Simulation summary

We ran r2SCAN+rVV10 on a single Co adatom on the Cu_0.75In_0.25 top layer of Cu(111) (remark: the added element's arrangement is assumed) and found that its energy change on exchange with a top-layer atom is -0.162 eV.
When a Mo monomer on a pseudomorphic Pd monolayer supported on Mo(110) is calculated with r2SCAN+rVV10 (remark: functionals disagree on its spin; the added element's arrangement is assumed), the energy change on exchange with a top-layer atom is -1.836 eV.